Compound, Symmetry, System, Method, Remark, Result, observed
W2Mo, "Cmme, orthorhombic", "(110) surface, 5.1 Å thick film", PBEsol, -, D(E) averaged from about 0.2 eV below to about 0.2 eV above EF 1.011 states/eV per atom, -
BaPd2P2, "Fmmm, orthorhombic", -, PBEsol, -, unit-cell parameter a 6.141 Å; cell length b 6.160 Å; length of lattice vector c 19.93 Å, -
omega-Zr, P6/mmm, "(0001) surface, 11.4 Å film", rVV10, doubtful: it includes the strain energy of another functional's geometry, surface energy 2.23 J m⁻², "Zr (α (hcp), P63/mmc): mean surface energy = 1.9 J/m²"
Ti3PdSi4, "Pm, monoclinic", "substitutional bismuth on the silicon site (site 4 of 4), doped with 6.25% bismuth", TPSS, -, D(E) averaged from about 0.4 eV below to about 0.4 eV above EF 0.563 states/eV per atom, -